Relaxed structures from a DFT study of these cases:
- a 2-atom Ta cluster on monolayer MoSe2
- a single Ta adatom on monolayer MoSe2
- a 3-atom Ta cluster on monolayer MoSe2
- a 4-atom Ta cluster on monolayer MoSe2
- a 5-atom Ta cluster on monolayer MoSe2
- a 6-atom Ta cluster on monolayer MoSe2

They can include metastable forms and reference structures, such as a clean host or a free molecule. Learned potentials proposed many of the starting structures, and made any amorphous part.

A slab (Mo16Se32Ta3, net moment 1 μB), relaxed in r2SCAN+rVV10:
51
Lattice="13.2152 0 0 6.6076 11.4447 0 0 0 21.8" pbc="T T F"
Se 4.943 0.947 1.986
Se 8.242 0.944 1.956
Se 11.568 0.923 1.952
Se 1.655 0.986 2.033
Se 3.302 3.819 2.012
Se 6.593 3.82 1.962
Se 9.885 3.833 1.953
Se 4.964 6.682 1.974
Se 8.287 6.689 1.991
Se 11.597 6.659 2.047
Se 14.867 6.672 2.017
Se 9.932 9.548 2.015
Se 13.202 9.529 1.985
Se 16.517 9.521 1.963
Se 6.632 9.556 1.992
Se 13.217 3.827 2.079
Mo 4.971 2.846 3.637
Mo 11.468 2.806 3.617
Mo 8.244 2.859 3.611
Mo 3.318 5.728 3.648
Mo 6.623 5.727 3.628
Mo 4.969 8.594 3.629
Mo 14.86 8.606 3.637
Mo 13.212 11.441 3.639
Mo 16.511 11.434 3.609
Mo 3.316 0.016 3.672
Mo 13.201 0.016 3.659
Mo 1.685 2.874 3.691
Mo 9.91 5.698 3.661
Mo 13.256 5.749 3.711
Mo 8.274 8.592 3.657
Mo 11.583 8.591 3.675
Se 11.513 0.913 5.298
Se 4.977 0.958 5.317
Se 8.259 0.953 5.273
Se 6.622 3.815 5.282
Se 9.851 3.791 5.299
Se 4.997 6.697 5.28
Se 8.258 6.675 5.304
Se 6.607 9.541 5.303
Se 9.919 9.545 5.322
Se 13.231 9.553 5.321
Se 16.528 9.553 5.28
Se 1.648 0.955 5.368
Se 3.398 3.872 5.377
Se 11.55 6.675 5.367
Se 14.989 6.742 5.391
Se 12.952 3.645 5.456
Ta 14.78 3.224 7.006
Ta 13.469 5.5 6.957
Ta 14.426 4.563 9.128

A slab (Mo16Se32Ta3, net moment 1 μB), relaxed in r2SCAN+rVV10:
51
Lattice="13.2152 0 0 6.6076 11.4447 0 0 0 21.8" pbc="T T F"
Se 11.539 0.901 1.768
Se 1.699 0.981 1.825
Se 13.266 3.917 1.812
Se 6.55 9.544 1.768
Se 10.029 9.532 1.808
Se 8.251 0.924 1.892
Se 5.004 0.963 1.903
Se 6.618 3.82 1.892
Se 3.333 3.851 1.902
Se 4.928 6.679 1.895
Se 11.523 6.653 1.948
Se 16.505 9.527 1.92
Se 9.868 3.78 1.956
Se 8.207 6.658 1.963
Se 14.862 6.682 1.95
Se 13.219 9.53 1.951
Mo 0.014 0.009 3.424
Mo 11.684 2.784 3.392
Mo 8.257 8.736 3.39
Mo 14.858 2.897 3.506
Mo 9.939 11.418 3.505
Mo 6.632 0.007 3.595
Mo 9.923 0.005 3.552
Mo 8.187 2.774 3.572
Mo 4.952 2.863 3.562
Mo 3.32 5.736 3.594
Mo 6.497 5.697 3.578
Mo 9.809 5.66 3.633
Mo 13.184 5.728 3.586
Mo 4.967 8.589 3.553
Mo 11.552 8.556 3.586
Mo 14.874 8.587 3.6
Se 1.666 0.961 5.114
Se 4.923 0.93 5.205
Se 11.667 0.893 5.174
Se 3.265 3.799 5.208
Se 13.159 3.8 5.187
Se 14.848 6.67 5.247
Se 9.872 9.498 5.189
Se 13.201 9.523 5.248
Se 16.541 9.548 5.222
Se 6.608 9.658 5.173
Se 6.55 3.774 5.315
Se 11.473 6.625 5.265
Se 8.331 0.913 5.361
Se 4.96 6.755 5.362
Ta 10.085 2.853 5.509
Ta 7.518 7.31 5.506
Ta 8.686 5.017 5.878
Se 10.09 3.813 7.734
Se 8.29 6.821 7.748

A slab (Mo16Se32Ta3, net moment 1 μB), relaxed in PBEsol:
51
Lattice="13.0708 0 0 6.5354 11.3196 0 0 0 21.5617" pbc="T T F"
Se 1.607 0.925 1.881
Se 4.902 0.943 1.851
Se 8.195 0.925 1.881
Se 3.271 3.805 1.881
Se 6.533 3.805 1.881
Se 9.774 9.419 1.881
Se 13.1 9.42 1.881
Se 11.437 1.017 2.029
Se 9.844 3.797 2.009
Se 13.031 3.797 2.008
Se 4.901 6.608 1.966
Se 8.234 6.566 2.029
Se 11.437 6.556 2.009
Se 14.64 6.566 2.03
Se 6.531 9.431 1.966
Se 16.343 9.43 1.966
Mo 3.273 0.003 3.53
Mo 6.531 0.003 3.53
Mo 1.697 2.795 3.535
Mo 4.902 2.824 3.53
Mo 8.107 2.794 3.536
Mo 11.438 8.562 3.535
Mo 0.028 0.009 3.62
Mo 9.774 0.009 3.618
Mo 3.274 5.63 3.619
Mo 6.529 5.63 3.619
Mo 4.901 8.49 3.636
Mo 8.191 8.51 3.619
Mo 14.682 8.511 3.619
Mo 11.438 2.911 3.72
Mo 9.873 5.62 3.72
Mo 13 5.618 3.721
Se 1.697 0.929 5.24
Se 4.901 0.943 5.187
Se 8.107 0.929 5.241
Se 3.312 3.726 5.241
Se 6.491 3.726 5.241
Se 9.822 9.495 5.241
Se 13.052 9.495 5.241
Se 11.436 0.922 5.323
Se 4.902 6.586 5.286
Se 8.151 6.614 5.323
Se 14.723 6.614 5.323
Se 6.55 9.441 5.286
Se 16.323 9.442 5.286
Se 9.573 3.641 5.435
Se 13.3 3.64 5.433
Se 11.436 6.869 5.434
Ta 11.437 3.254 7.026
Ta 10.17 5.448 7.027
Ta 12.704 5.448 7.024

A slab (Mo16Se32Ta3, net moment 1 μB), relaxed in rev-vdW-DF2:
51
Lattice="13.2148 0 0 6.6074 11.4444 0 0 0 21.7994" pbc="T T F"
Se 1.628 0.937 1.914
Se 8.283 0.937 1.914
Se 4.956 0.954 1.887
Se 3.307 3.844 1.913
Se 6.605 3.844 1.914
Se 9.885 9.524 1.914
Se 13.242 9.525 1.914
Se 9.946 3.835 2.04
Se 13.18 3.835 2.039
Se 11.563 6.636 2.04
Se 4.955 6.681 1.993
Se 6.603 9.535 1.994
Se 16.522 9.535 1.994
Se 11.563 1.024 2.057
Se 8.32 6.641 2.056
Se 14.805 6.641 2.057
Mo 3.307 0.002 3.573
Mo 6.604 0.002 3.573
Mo 1.714 2.826 3.577
Mo 8.197 2.826 3.578
Mo 4.956 2.857 3.573
Mo 11.564 8.655 3.578
Mo 0.028 0.008 3.657
Mo 9.883 0.008 3.657
Mo 3.312 5.694 3.657
Mo 6.599 5.694 3.657
Mo 4.955 8.584 3.672
Mo 8.28 8.604 3.657
Mo 14.846 8.605 3.657
Mo 11.564 2.942 3.757
Mo 9.981 5.682 3.757
Mo 13.144 5.68 3.757
Se 4.956 0.954 5.238
Se 1.711 0.938 5.29
Se 8.2 0.938 5.291
Se 3.347 3.772 5.291
Se 6.565 3.772 5.291
Se 4.955 6.661 5.333
Se 6.62 9.545 5.334
Se 16.506 9.544 5.334
Se 9.927 9.596 5.291
Se 13.199 9.596 5.291
Se 11.563 0.933 5.366
Se 8.241 6.686 5.365
Se 14.885 6.686 5.366
Se 9.693 3.689 5.493
Se 13.433 3.689 5.49
Se 11.562 6.927 5.492
Ta 11.564 3.301 7.123
Ta 10.294 5.501 7.126
Ta 12.835 5.502 7.121

A slab (Mo16Se32Ta3, net moment 1 μB), relaxed in PBEsol:
51
Lattice="13.0708 0 0 6.5354 11.3196 0 0 0 21.5617" pbc="T T F"
Se 4.886 0.936 1.944
Se 8.148 0.931 1.913
Se 11.44 0.91 1.899
Se 6.516 3.774 1.917
Se 9.775 3.792 1.9
Se 4.906 6.606 1.927
Se 8.197 6.616 1.944
Se 6.56 9.45 1.944
Se 13.057 9.423 1.944
Se 16.33 9.416 1.917
Se 1.641 0.982 1.994
Se 3.258 3.774 1.971
Se 13.084 3.78 2.03
Se 11.474 6.59 1.992
Se 14.701 6.594 1.971
Se 9.826 9.447 1.975
Mo 3.279 0.017 3.64
Mo 13.053 0.017 3.615
Mo 4.911 2.816 3.601
Mo 8.157 2.828 3.569
Mo 11.343 2.776 3.568
Mo 9.809 5.636 3.616
Mo 3.278 5.666 3.61
Mo 6.55 5.661 3.586
Mo 4.91 8.501 3.586
Mo 8.184 8.498 3.617
Mo 11.458 8.491 3.639
Mo 14.697 8.505 3.601
Mo 13.064 11.316 3.602
Mo 16.33 11.31 3.569
Mo 1.673 2.842 3.673
Mo 13.101 5.688 3.672
Se 8.17 0.943 5.24
Se 6.553 3.773 5.248
Se 4.944 6.628 5.245
Se 16.347 9.448 5.248
Se 1.614 0.924 5.341
Se 4.922 0.95 5.292
Se 11.391 0.912 5.266
Se 12.84 3.641 5.345
Se 9.752 3.749 5.266
Se 8.168 6.598 5.265
Se 11.411 6.596 5.34
Se 6.531 9.434 5.266
Se 9.81 9.437 5.292
Se 13.087 9.447 5.292
Se 3.38 3.845 5.364
Se 14.821 6.663 5.362
Ta 14.603 3.14 6.96
Ta 13.291 5.416 6.963
Ta 14.017 4.316 9.083

A slab (Mo16Se32Ta3, net moment 1 μB), relaxed in rev-vdW-DF2:
51
Lattice="13.2148 0 0 6.6074 11.4444 0 0 0 21.7994" pbc="T T F"
Se 8.241 0.943 1.945
Se 11.565 0.922 1.932
Se 6.59 3.817 1.949
Se 9.885 3.832 1.932
Se 16.512 9.521 1.949
Se 4.941 0.947 1.972
Se 1.657 0.99 2.022
Se 3.297 3.817 2.001
Se 4.96 6.679 1.96
Se 8.285 6.688 1.976
Se 11.597 6.663 2.021
Se 14.866 6.669 2
Se 9.932 9.549 2.003
Se 13.203 9.528 1.972
Se 6.63 9.553 1.976
Se 13.225 3.82 2.059
Mo 4.966 2.845 3.64
Mo 11.468 2.806 3.612
Mo 8.247 2.86 3.611
Mo 6.621 5.724 3.628
Mo 4.964 8.594 3.629
Mo 14.859 8.601 3.639
Mo 13.208 11.441 3.64
Mo 16.511 11.434 3.611
Mo 3.317 0.016 3.676
Mo 13.197 0.016 3.656
Mo 1.692 2.873 3.708
Mo 3.313 5.728 3.65
Mo 9.916 5.699 3.656
Mo 13.246 5.751 3.707
Mo 8.274 8.592 3.657
Mo 11.583 8.586 3.676
Se 11.517 0.92 5.317
Se 4.976 0.958 5.339
Se 8.258 0.953 5.29
Se 6.624 3.814 5.299
Se 9.859 3.792 5.317
Se 4.996 6.699 5.297
Se 8.259 6.672 5.316
Se 6.604 9.539 5.317
Se 9.919 9.541 5.34
Se 13.229 9.552 5.339
Se 16.526 9.552 5.299
Se 1.636 0.935 5.385
Se 12.991 3.687 5.398
Se 3.412 3.883 5.412
Se 11.54 6.672 5.385
Se 14.978 6.735 5.411
Ta 14.764 3.188 7.039
Ta 13.45 5.467 7.045
Ta 14.172 4.361 9.176

A slab (Mo16Se32Ta4), relaxed in r2SCAN+rVV10:
52
Lattice="13.2152 0 0 6.6076 11.4447 0 0 0 21.8" pbc="T T F"
Se 6.568 3.821 1.949
Se 1.65 0.949 2.016
Se 4.949 0.944 2.001
Se 8.267 0.896 1.97
Se 11.568 0.962 2.047
Se 3.288 3.813 2.003
Se 9.928 3.779 1.981
Se 13.21 3.799 2.006
Se 4.957 6.691 2.01
Se 8.24 6.704 1.958
Se 11.602 6.7 1.967
Se 14.896 6.691 1.991
Se 9.917 9.54 1.993
Se 13.218 9.526 2.002
Se 6.609 9.556 2.024
Se 16.536 9.55 2.032
Mo 8.195 2.817 3.575
Mo 4.949 2.861 3.646
Mo 6.619 5.708 3.637
Mo 13.238 5.723 3.626
Mo 9.911 5.751 3.565
Mo 0.013 0.004 3.685
Mo 9.904 0.016 3.694
Mo 1.645 2.845 3.665
Mo 11.577 2.862 3.693
Mo 3.31 5.721 3.661
Mo 4.97 8.588 3.683
Mo 8.276 8.598 3.655
Mo 11.553 8.593 3.66
Mo 14.87 8.587 3.666
Mo 9.911 11.429 3.667
Mo 13.215 11.432 3.651
Se 9.751 3.874 5.235
Se 1.666 0.952 5.343
Se 4.958 0.952 5.307
Se 8.235 0.973 5.313
Se 3.311 3.808 5.313
Se 6.616 3.807 5.305
Se 11.55 6.636 5.32
Se 4.981 6.66 5.317
Se 8.314 6.668 5.301
Se 14.874 6.68 5.311
Se 6.63 9.53 5.338
Se 9.919 9.524 5.343
Se 13.209 9.535 5.321
Se 16.518 9.534 5.335
Se 11.564 0.957 5.403
Se 13.234 3.867 5.351
Ta 11.404 3.148 7.096
Ta 9.102 4.014 7.661
Ta 11.282 5.644 7.719
Ta 8.97 6.431 7.84

A slab (Mo16Se32Ta4, net moment 2 μB), relaxed in r2SCAN+rVV10:
52
Lattice="13.2152 0 0 6.6076 11.4447 0 0 0 21.8" pbc="T T F"
Se 1.656 0.983 1.94
Se 4.952 0.982 1.942
Se 8.233 6.664 1.94
Se 11.59 6.665 1.94
Se 6.585 9.521 1.94
Se 9.911 9.537 1.914
Se 13.238 9.52 1.942
Se 3.303 3.82 2.005
Se 6.646 3.792 2.041
Se 13.177 3.792 2.043
Se 4.954 6.675 2.004
Se 14.871 6.673 2.004
Se 16.518 9.582 2.041
Se 8.272 0.961 2.059
Se 11.552 0.961 2.062
Se 9.912 3.802 2.062
Mo 9.912 5.813 3.612
Mo 8.259 8.583 3.583
Mo 11.562 8.583 3.583
Mo 6.686 11.4 3.612
Mo 9.91 11.443 3.583
Mo 13.138 11.4 3.612
Mo 9.911 0.037 3.7
Mo 1.657 2.838 3.656
Mo 4.95 2.841 3.656
Mo 8.291 2.842 3.7
Mo 11.529 2.841 3.703
Mo 3.305 5.723 3.662
Mo 6.623 5.737 3.654
Mo 13.198 5.738 3.656
Mo 4.976 8.59 3.654
Mo 14.847 8.589 3.655
Se 9.911 9.537 5.232
Se 1.706 0.925 5.284
Se 4.901 0.926 5.28
Se 3.304 3.809 5.31
Se 6.604 3.817 5.345
Se 13.22 3.817 5.345
Se 4.963 6.681 5.311
Se 8.255 6.738 5.279
Se 11.565 6.738 5.283
Se 14.861 6.679 5.31
Se 6.659 9.502 5.279
Se 13.164 9.503 5.28
Se 16.519 9.534 5.345
Se 7.991 0.799 5.494
Se 11.837 0.795 5.499
Se 9.911 4.131 5.499
Ta 11.272 2.693 6.95
Ta 9.912 0.332 6.952
Ta 8.548 2.696 6.952
Ta 9.907 1.905 9.052

A slab (Mo16Se32Ta4, net moment 2 μB), relaxed in r2SCAN+rVV10:
52
Lattice="13.2152 0 0 6.6076 11.4447 0 0 0 21.8" pbc="T T F"
Se 9.93 9.526 1.933
Se 4.967 0.968 1.951
Se 8.263 0.952 1.987
Se 3.297 3.815 1.996
Se 6.602 3.818 1.998
Se 9.915 3.812 1.987
Se 13.222 3.815 2
Se 4.952 6.682 1.996
Se 8.252 6.66 1.952
Se 11.572 6.663 1.976
Se 14.871 6.674 1.999
Se 13.23 9.537 1.975
Se 16.523 9.531 2
Se 11.574 0.948 2.052
Se 1.6 0.952 2.055
Se 6.583 9.582 2.055
Mo 6.598 0.001 3.633
Mo 4.944 2.854 3.646
Mo 8.261 2.86 3.646
Mo 6.609 5.736 3.646
Mo 9.906 5.731 3.632
Mo 8.289 8.569 3.582
Mo 11.579 8.574 3.623
Mo 9.939 11.427 3.581
Mo 13.199 0.008 3.741
Mo 11.57 2.9 3.662
Mo 14.873 2.892 3.676
Mo 3.308 5.72 3.657
Mo 13.215 5.721 3.654
Mo 14.868 8.584 3.654
Mo 18.147 8.563 3.676
Mo 16.489 11.42 3.661
Se 9.911 9.538 5.249
Se 4.941 0.923 5.29
Se 8.226 0.953 5.304
Se 11.463 1.011 5.334
Se 3.321 3.829 5.327
Se 6.605 3.816 5.296
Se 9.895 3.845 5.304
Se 13.217 3.834 5.333
Se 4.952 6.654 5.327
Se 8.279 6.704 5.29
Se 11.557 6.684 5.302
Se 14.864 6.678 5.31
Se 13.205 9.539 5.302
Se 16.504 9.526 5.333
Se 1.805 1.001 5.475
Se 6.643 9.38 5.475
Ta 13.211 0.002 6.973
Ta 10.035 9.469 7.776
Ta 2.336 0.223 7.889
Ta 7.585 9.313 7.89

A slab (Mo16Se32Ta4), relaxed in r2SCAN+rVV10:
52
Lattice="13.2152 0 0 6.6076 11.4447 0 0 0 21.8" pbc="T T F"
Se 1.653 0.981 1.941
Se 4.951 0.981 1.938
Se 8.235 6.665 1.942
Se 11.587 6.664 1.94
Se 6.586 9.521 1.942
Se 9.91 9.536 1.913
Se 13.236 9.52 1.938
Se 3.304 3.817 2.001
Se 6.651 3.79 2.043
Se 13.173 3.79 2.042
Se 4.955 6.675 2.003
Se 14.87 6.676 2.001
Se 16.519 9.587 2.043
Se 8.268 0.958 2.058
Se 11.552 0.959 2.061
Se 9.911 3.803 2.061
Mo 3.303 0 3.581
Mo 9.912 5.812 3.616
Mo 8.259 8.583 3.584
Mo 11.563 8.583 3.581
Mo 6.686 11.4 3.616
Mo 13.134 11.398 3.612
Mo 9.907 0.047 3.701
Mo 1.657 2.838 3.654
Mo 4.952 2.838 3.653
Mo 8.298 2.834 3.701
Mo 11.525 2.839 3.701
Mo 3.303 5.722 3.657
Mo 6.627 5.737 3.655
Mo 13.198 5.738 3.653
Mo 4.978 8.593 3.655
Mo 14.845 8.592 3.654
Se 9.912 9.538 5.23
Se 1.71 0.928 5.282
Se 4.898 0.927 5.281
Se 3.305 3.809 5.307
Se 6.609 3.812 5.341
Se 13.217 3.817 5.34
Se 4.961 6.679 5.307
Se 8.254 6.738 5.284
Se 11.57 6.739 5.282
Se 14.862 6.68 5.307
Se 6.658 9.502 5.284
Se 13.163 9.501 5.281
Se 16.517 9.539 5.341
Se 7.975 0.789 5.504
Se 11.848 0.796 5.512
Se 9.917 4.141 5.512
Ta 9.908 0.336 6.939
Ta 8.549 2.691 6.939
Ta 11.283 2.699 6.945
Ta 9.901 1.902 9.051

A slab (Mo16Se32Ta4, net moment 2 μB), relaxed in r2SCAN+rVV10:
52
Lattice="13.2152 0 0 6.6076 11.4447 0 0 0 21.8" pbc="T T F"
Se 4.732 1.092 1.671
Se 1.607 1.004 1.836
Se 11.676 1.029 1.811
Se 3.262 3.886 1.909
Se 13.188 3.871 1.923
Se 8.253 6.616 1.947
Se 11.52 6.656 1.937
Se 13.213 9.438 1.867
Se 6.622 9.508 1.915
Se 9.881 9.51 1.884
Se 16.568 9.478 1.929
Se 6.614 3.767 1.951
Se 9.875 3.758 1.968
Se 4.98 6.652 1.952
Se 14.867 6.717 1.961
Se 8.275 0.824 2.124
Mo 12.764 11.428 3.304
Mo 0.059 0.013 3.531
Mo 3.225 0.045 3.483
Mo 4.875 2.837 3.537
Mo 16.887 11.373 3.53
Mo 8.228 2.809 3.639
Mo 11.588 2.845 3.587
Mo 14.841 2.882 3.551
Mo 6.611 5.684 3.611
Mo 9.893 5.688 3.613
Mo 16.511 5.748 3.61
Mo 13.202 5.76 3.602
Mo 4.994 8.563 3.601
Mo 8.26 8.553 3.572
Mo 11.536 8.588 3.555
Mo 14.895 8.594 3.644
Ta 8.137 0.207 4.844
Se 4.868 0.94 5.195
Se 1.669 0.971 5.203
Se 3.268 3.814 5.221
Se 13.226 3.845 5.232
Se 11.537 6.702 5.247
Se 6.656 9.546 5.227
Se 9.886 9.575 5.184
Se 11.735 0.989 5.301
Se 6.525 3.732 5.282
Se 9.921 3.734 5.289
Se 4.975 6.66 5.269
Se 8.256 6.659 5.261
Se 14.857 6.681 5.277
Se 13.186 9.601 5.313
Se 16.568 9.512 5.352
Ta 8.205 2.262 6.753
Ta 9.753 0.259 6.949
Ta 7.203 0.028 7.409
Se 8.68 1.228 9.126

A slab (Mo16Se32Ta4, net moment 2 μB), relaxed in PBEsol:
52
Lattice="13.0708 0 0 6.5354 11.3196 0 0 0 21.5617" pbc="T T F"
Se 8.176 0.941 1.947
Se 4.915 0.959 1.903
Se 9.809 3.768 1.947
Se 8.162 6.584 1.903
Se 11.443 6.586 1.926
Se 9.82 9.423 1.881
Se 13.088 9.436 1.926
Se 1.574 0.94 2.007
Se 11.458 0.931 2.016
Se 3.262 3.772 1.95
Se 6.531 3.776 1.958
Se 13.077 3.772 1.952
Se 4.899 6.609 1.95
Se 14.707 6.602 1.953
Se 16.343 9.428 1.952
Se 6.508 9.487 2.007
Mo 8.193 8.475 3.539
Mo 9.828 11.306 3.539
Mo 6.523 0 3.594
Mo 4.887 2.819 3.608
Mo 8.173 2.828 3.611
Mo 11.45 2.864 3.625
Mo 14.707 2.859 3.633
Mo 3.271 5.658 3.616
Mo 6.538 5.678 3.608
Mo 9.797 5.671 3.594
Mo 13.07 5.657 3.613
Mo 11.453 8.48 3.574
Mo 14.706 8.492 3.613
Mo 17.949 8.473 3.633
Mo 16.315 11.291 3.625
Mo 13.064 0.004 3.722
Se 9.8 9.435 5.2
Se 4.878 0.906 5.265
Se 8.136 0.94 5.273
Se 11.334 1.003 5.31
Se 3.283 3.787 5.294
Se 6.531 3.776 5.263
Se 9.789 3.804 5.273
Se 13.076 3.791 5.303
Se 4.897 6.584 5.294
Se 8.19 6.642 5.265
Se 11.429 6.617 5.268
Se 14.7 6.606 5.275
Se 13.055 9.433 5.268
Se 16.326 9.42 5.303
Se 1.789 0.994 5.418
Se 6.569 9.273 5.418
Ta 6.543 11.316 6.937
Ta 9.993 9.323 7.698
Ta 2.363 0.197 7.818
Ta 7.546 9.175 7.818

A slab (Mo16Se32Ta4, net moment 2 μB), relaxed in rev-vdW-DF2:
52
Lattice="13.2148 0 0 6.6074 11.4444 0 0 0 21.7994" pbc="T T F"
Se 4.964 0.966 1.936
Se 8.252 6.664 1.936
Se 9.922 9.53 1.921
Se 1.599 0.95 2.045
Se 8.266 0.95 1.972
Se 11.583 0.943 2.046
Se 3.297 3.814 1.978
Se 6.602 3.818 1.983
Se 9.919 3.81 1.972
Se 13.221 3.814 1.98
Se 4.953 6.683 1.978
Se 11.569 6.66 1.955
Se 14.869 6.674 1.981
Se 13.232 9.54 1.955
Se 16.523 9.531 1.979
Se 6.585 9.585 2.045
Mo 6.596 0 3.632
Mo 4.942 2.852 3.644
Mo 8.263 2.859 3.645
Mo 6.609 5.739 3.644
Mo 9.906 5.732 3.631
Mo 8.285 8.569 3.591
Mo 11.579 8.574 3.616
Mo 14.868 8.585 3.65
Mo 9.936 11.43 3.589
Mo 11.576 2.898 3.663
Mo 14.869 2.893 3.673
Mo 3.307 5.72 3.654
Mo 13.214 5.721 3.65
Mo 18.144 8.565 3.673
Mo 16.493 11.415 3.662
Mo 13.206 0.005 3.761
Se 4.943 0.925 5.311
Se 8.226 0.952 5.319
Se 3.32 3.83 5.342
Se 6.604 3.817 5.31
Se 9.895 3.846 5.319
Se 4.951 6.654 5.341
Se 8.278 6.7 5.311
Se 11.557 6.687 5.314
Se 14.862 6.679 5.322
Se 9.914 9.537 5.264
Se 13.202 9.536 5.314
Se 11.455 1.015 5.354
Se 13.22 3.835 5.351
Se 16.503 9.523 5.351
Se 1.804 1.002 5.482
Se 6.641 9.382 5.483
Ta 13.21 0.003 7.011
Ta 10.058 9.453 7.81
Ta 2.352 0.215 7.922
Ta 7.598 9.302 7.923

A slab (Mo16Se32Ta4, net moment 2 μB), relaxed in PBEsol:
52
Lattice="13.0708 0 0 6.5354 11.3196 0 0 0 21.5617" pbc="T T F"
Se 1.636 0.972 1.89
Se 4.898 0.972 1.889
Se 8.143 6.591 1.89
Se 11.463 6.591 1.89
Se 6.512 9.417 1.89
Se 9.803 9.433 1.866
Se 13.094 9.416 1.889
Se 8.186 0.953 2.02
Se 11.42 0.954 2.022
Se 6.581 3.747 1.996
Se 13.024 3.746 1.997
Se 3.267 3.776 1.96
Se 9.803 3.753 2.022
Se 4.899 6.602 1.96
Se 14.707 6.601 1.96
Se 16.339 9.486 1.996
Mo 3.268 0.002 3.538
Mo 8.168 8.489 3.539
Mo 11.438 8.489 3.538
Mo 1.631 2.805 3.615
Mo 4.904 2.806 3.614
Mo 3.268 5.66 3.621
Mo 6.558 5.67 3.614
Mo 13.048 5.67 3.614
Mo 9.803 5.75 3.57
Mo 4.921 8.504 3.614
Mo 14.685 8.504 3.614
Mo 6.614 11.275 3.57
Mo 12.992 11.274 3.568
Mo 9.802 0.034 3.675
Mo 8.199 2.812 3.675
Mo 11.407 2.813 3.677
Se 9.803 9.433 5.194
Se 1.689 0.915 5.252
Se 4.848 0.915 5.251
Se 3.268 3.762 5.272
Se 6.524 3.779 5.319
Se 13.082 3.78 5.32
Se 4.911 6.609 5.272
Se 14.695 6.609 5.272
Se 8.166 6.664 5.252
Se 11.44 6.665 5.252
Se 6.587 9.4 5.252
Se 13.019 9.401 5.251
Se 16.338 9.421 5.319
Se 7.891 0.783 5.445
Se 11.719 0.781 5.453
Se 9.803 4.098 5.453
Ta 9.802 0.312 6.902
Ta 8.439 2.673 6.902
Ta 11.169 2.675 6.9
Ta 9.8 1.885 8.996

A slab (Mo16Se32Ta4, net moment 2 μB), relaxed in rev-vdW-DF2:
52
Lattice="13.2148 0 0 6.6074 11.4444 0 0 0 21.7994" pbc="T T F"
Se 1.652 0.983 1.92
Se 4.953 0.982 1.917
Se 8.235 6.664 1.921
Se 11.587 6.662 1.919
Se 6.585 9.522 1.921
Se 9.91 9.536 1.896
Se 13.238 9.52 1.918
Se 3.303 3.812 1.986
Se 6.654 3.789 2.027
Se 13.169 3.787 2.028
Se 4.958 6.677 1.987
Se 14.865 6.677 1.986
Se 16.519 9.59 2.027
Se 8.273 0.961 2.051
Se 11.548 0.962 2.055
Se 9.911 3.797 2.055
Mo 3.303 0.002 3.576
Mo 9.912 5.814 3.611
Mo 8.258 8.582 3.579
Mo 11.565 8.582 3.576
Mo 6.688 11.399 3.611
Mo 13.133 11.397 3.607
Mo 9.909 0.041 3.716
Mo 1.651 2.836 3.655
Mo 4.956 2.836 3.653
Mo 8.293 2.839 3.716
Mo 11.528 2.841 3.718
Mo 3.304 5.722 3.651
Mo 6.63 5.734 3.655
Mo 13.193 5.734 3.653
Mo 4.977 8.597 3.654
Mo 14.845 8.597 3.653
Se 9.912 9.538 5.24
Se 1.71 0.924 5.301
Se 4.899 0.925 5.299
Se 3.305 3.811 5.32
Se 4.959 6.678 5.32
Se 8.256 6.739 5.301
Se 11.568 6.74 5.3
Se 14.863 6.678 5.32
Se 6.66 9.503 5.301
Se 13.161 9.503 5.299
Se 6.596 3.82 5.367
Se 13.227 3.823 5.368
Se 16.517 9.524 5.367
Se 7.982 0.794 5.502
Se 11.843 0.795 5.513
Se 9.914 4.136 5.513
Ta 9.91 0.329 6.982
Ta 8.544 2.695 6.982
Ta 11.286 2.701 6.983
Ta 9.905 1.904 9.091

A slab (Mo16Se32Ta5, net moment 1 μB), relaxed in r2SCAN+rVV10:
53
Lattice="13.2152 0 0 6.6076 11.4447 0 0 0 21.8" pbc="T T F"
Se 8.22 6.688 1.947
Se 11.591 6.699 1.941
Se 1.666 0.979 1.984
Se 4.954 0.982 1.992
Se 8.283 0.981 2.034
Se 11.582 0.963 2.003
Se 3.299 3.802 2.035
Se 6.61 3.805 2.034
Se 9.914 3.813 2.037
Se 13.189 3.803 2.043
Se 4.956 6.657 2.015
Se 14.871 6.658 2
Se 6.59 9.529 1.964
Se 16.528 9.516 1.966
Se 9.908 9.563 1.968
Se 13.229 9.551 1.963
Mo 3.304 0.016 3.647
Mo 9.912 5.82 3.583
Mo 8.253 8.585 3.61
Mo 11.57 8.598 3.615
Mo 14.863 8.583 3.635
Mo 18.162 8.581 3.65
Mo 6.645 11.43 3.625
Mo 13.184 11.437 3.634
Mo 16.572 11.398 3.634
Mo 1.642 2.84 3.686
Mo 4.96 2.849 3.691
Mo 11.547 2.817 3.672
Mo 8.248 2.888 3.7
Mo 3.299 5.714 3.674
Mo 6.626 5.721 3.669
Mo 13.19 5.748 3.654
Se 1.65 0.932 5.33
Se 4.953 0.931 5.327
Se 8.259 0.885 5.322
Se 3.294 3.809 5.336
Se 9.897 4.007 5.339
Se 4.96 6.682 5.315
Se 8.273 6.72 5.293
Se 11.551 6.723 5.29
Se 14.854 6.687 5.309
Se 6.632 9.522 5.289
Se 9.909 9.537 5.27
Se 13.204 9.535 5.289
Se 16.5 9.51 5.316
Se 6.595 3.826 5.391
Se 13.205 3.833 5.358
Se 11.606 0.704 5.455
Ta 11.347 2.728 6.965
Ta 8.598 2.805 7.174
Ta 9.324 0.467 7.684
Ta 11.857 0.5 8.054
Ta 10.186 2.247 9.263
